DFT results

1. PH2F3 (Cmcm, no. 63), P = 0.5 GPa: r²SCAN+D3(BJ) (remark: doubtful: it relaxed to a cell whose proportions differ from the given one's by over 8%) computed bandgap 7.32 eV